Calculated properties

MgPtZn3 (Cmcm) by DFT (r2SCAN) -> states at the Fermi level per eV per atom of its element (Pt 5d) 0.16, states at the Fermi level per eV per atom of its element (Zn 3d) 0.007
HfCu6Al (Pmm2) by DFT (r2SCAN) -> states at the Fermi level per eV per atom of its element (Hf 5d) 1.02, states at the Fermi level per eV per atom of its element (Cu 3d) 0.098, states at the Fermi level per eV per atom of its element (Al 3p) 0.24